With r2SCAN+D3(BJ), we obtain for VHfS4 (P-6m2) (on the lattice of WHfS4) a net magnetic moment μ of 0.17 μ_B/atom. With DFT-HSE06, we obtain for tetragonal VPtGa2 (#123) a calculated band-gap energy of 0.00 eV. Calculations on Cu2SnSiO6 (Pmm2) (+0.75% shear strain between [100] and [010]) with DFT-PBEsol (remark: not the ground state; doubtful: it relaxed to a cell whose proportions differ from the given one's by over 8%) yield a net magnetic moment μ of 0.19 μ_B/atom. With WC, we obtain for ZrRuRhGa (F-43m) a V/N of 15.2 Å3/atom. With DFT-PBEsol, we obtain for tetragonal Ga3BN2P2 (#115) a G_VRH of 92.46 GPa, an E_Hill of 228.9 GPa, an elastic constant C11 of 289.2 GPa, an elastic constant C12 of 44.80 GPa and an elastic constant C13 of 103.8 GPa. With PET-OMAD-S (machine-learned potential), we obtain for tetragonal In2SbS (#123) a G_VRH of 28.27 GPa, an E_Hill of 73.17 GPa, an elastic constant C11 of 93.80 GPa, an elastic constant C12 of 57.13 GPa, an elastic constant C13 of 25.58 GPa and an elastic constant C33 of 129.3 GPa. Calculations on orthorhombic Mg3CdO4 (#65) (at a pressure of 5 GPa) with r2SCAN+rVV10 yield a V/N of 10.0 Å3/atom. With HSE12, we obtain for trigonal Ni2AuSn2 (#156) a density of states N(E) averaged over approximately EF ± 0.2 eV of 0.267 states/eV per atom. With PBEsol+U, we obtain for hexagonal SrPdO3 (#186) a V/N of 13.6 Å3/atom. Calculations on tetragonal Zn5STe4 (#82) with PET-MAD-S 1.6 (machine-learned potential) yield a G_VRH of 26.14 GPa, an E_Hill of 66.94 GPa, an elastic constant C11 of 79.97 GPa, an elastic constant C12 of 32.86 GPa, an elastic constant C13 of 39.66 GPa and an elastic constant C33 of 72.92 GPa. Calculations on rhombohedral ZrTi3Te8 (#166) with r2SCAN+D3(BJ) yield a lattice parameter a of 7.629 angstrom, a unit cell dimension c of 20.70 angstrom, a theoretical density of 5.995 g/cm^3 and a mean distance to the closest neighbouring atom of 2.786 angstrom. Calculations on monoclinic LiSbO2 (#15) with r2SCAN+D4 yield a lowest optical phonon frequency at Γ (imaginary shown as negative) of 115.3 1/cm, an ε∞ (isotropic average) of 3.881 and an orientationally averaged refractive index in the long-wavelength limit of 1.970. With DFT-HSE06, we obtain for cubic IrPdCuGa (#216) (-1% (001) biaxial strain) a lowest optical phonon frequency at Γ (imaginary shown as negative) of 146.4 1/cm. Calculations on orthorhombic Ti3Se (#63) with WC (remark: doubtful: it includes the strain energy of another functional's geometry) yield a ΔHf of -0.69 eV per atom. Calculations on Sc2RuPt (P4/mmm) with DFT-HSE06 yield a density of states N(E) averaged over approximately EF ± 0.2 eV of 0.186 states/eV per atom, a G_VRH of 81.20 GPa, an E_Hill of 207.7 GPa, an elastic constant C11 of 284.3 GPa, an elastic constant C12 of 96.98 GPa and an elastic constant C13 of 87.24 GPa. With DFT-PBEsol, we obtain for tetragonal Pd2CoAu (#123) a net magnetic moment μ of 0.64 μ_B/atom. Calculations on monoclinic YAuS2 (#12) (same cell size and shape as YAuSe2) with G0W0+BSE yield an electron–hole binding energy of the lowest direct excitonic state of 0.413 eV and a RI at 589 nm (incl. excitons) of 2.592. Calculations on ZrTiW4Mo6 (C2/m) with optB88-vdW yield a density of states N(E) averaged over approximately EF ± 0.4 eV of 0.644 states/eV per atom. With MGGAC, we obtain for Ga3BP3Bi (Amm2) a directionally averaged hole effective mass (harmonic mean) of 0.191 m₀. Calculations on orthorhombic Au2CaSiS4 (#31) with vdW-DF2 yield a V/N of 25.9 Å3/atom. Calculations on cubic Hf3TiCN3 (#221) with DFT-HSE06 yield a density of states N(E) averaged over approximately EF ± 0.2 eV of 0.266 states/eV per atom. Calculations on ZnVO3 (Cmcm) with DFT-r2SCAN (remark: without LO-TO splitting) yield an ω_max(Γ) of 982 1/cm. With PET-OMAD-S (machine-learned potential), we obtain for CaAl2Se3S (Ccc2) a G_VRH of 19.91 GPa, an E_Hill of 50.59 GPa, an ω_max(Γ) of the simulation cell of 465.4 1/cm, a ΔE_mix vs. Cccm CaAl2Se4 and Cccm CaAl2S4 of 7.545 meV atom⁻¹, a Poisson's ratio from the Hill-averaged bulk and shear moduli of 0.270 and an aggregate compressional wave velocity VP of 4.170 km s⁻¹. Calculations on trigonal Na3In2GaO6 (#162) (uniaxial [0001] strain of +2%) with DFT-PBEsol yield a lowest optical phonon frequency at Γ (imaginary shown as negative) of 72.44 1/cm, an ε∞ (isotropic average) of 3.852, an orientationally averaged refractive index in the long-wavelength limit of 1.962 and an extraordinary minus ordinary refractive index of -0.220.